We ran HSE06 on ordered Pd2AgMg0.5Zn0.5 (P4/mmm) and found that its compression modulus is 119 GPa.
When ordered Zr0.5Ti1.5CSe (P3m1) is calculated with PET-OMat-S (machine-learned potential), the compression modulus is 153 GPa.
We ran MACE-MPA-0 (machine-learned potential) on Ti2NiAl3 (R-3m) and found that its compression modulus is 130 GPa.
We ran PBEsol on Hf4NbN4 (I4/m) and found that its compression modulus is 256 GPa.